{"compound": "ZnO in the P63mc structure containing 5.9×10²⁰ lutetium impurities per cubic centimeter on 1.39% of the zinc lattice positions", "system": "periodic array of neutral dopants, at the undoped r2SCAN lattice, no spin-orbit coupling", "method": "DFT (r2SCAN)", "remark": "not checked against measurements", "number of free electrons per dopant": 1}